Computed values

PET-MAD-S 1.6 (machine-learned potential) gives CuPt-ordered InAs₀.₅Sb₀.₅ a formation energy per atom of -0.28 eV per atom.
DFT (PBE) gives RuIrPtNiAl₄ (space group Pmmm) a formation energy per atom of -0.83 eV per atom.
PBE+D3(BJ) gives a 2D sheet of vanadium(V) oxide arsenate (space group P1̄) (1L) a formation energy per atom of -1.54 eV per atom.
PBE+D3(BJ) gives ordered In₀.₁₂₅Ga₀.₈₇₅Se (space group Pm) a formation energy per atom of -0.55 eV per atom.